{"compound": "CH3N(CH2)CHCHN(CH2)CH3 on Ni-terminated δ-Ni2Si(100), indexed with b < a < c", "method": "rev-vdW-DF2", "shortest C–Ni bond length between adsorbate and surface [angstrom]": 2.01, "longest C–N bond in the adsorbed species [angstrom]": 1.45, "C–C bond length in the adsorbate [angstrom]": 1.42}
{"compound": "cyclic adsorbate cyclo[CH2CH2CH2CH2CH] on a Ni(111) slab", "method": "rev-vdW-DF2", "shortest C–Ni bond length between adsorbate and surface [angstrom]": 2.10, "longest intra-adsorbate C-C bond length [angstrom]": 1.55, "longest C–H bond in the adsorbed species [angstrom]": 1.15}
{"compound": "CO* on NiSi(010) (Ni/Si termination, cell with b < a < c)", "method": "rev-vdW-DF2", "shortest C–Ni bond length between adsorbate and surface [angstrom]": 1.80, "carbon–oxygen bond length in the adsorbate [angstrom]": 1.15}
{"compound": "acetone adsorbed on bare NiAl(110)", "system": "molecular adsorption, coverage 1.08 nm⁻²", "method": "r²SCAN+rVV10", "shortest bond from adsorbate C to surface Ni [angstrom]": 1.96, "shortest bond from adsorbate O to surface Al [angstrom]": 1.92, "largest C-O bond length change upon adsorption [angstrom]": 0.270}